{"compound": "GaIn6SbAs6", "space_group": "R3m", "method": "PET-OMat-S (machine-learned potential)", "ΔE_f [eV atom⁻¹]": -0.22}
{"compound": "WTaN2", "space_group": "P-3m1", "method": "MACE-MPA-0 (machine-learned potential)", "V/N [Å³ per atom]": 10.4}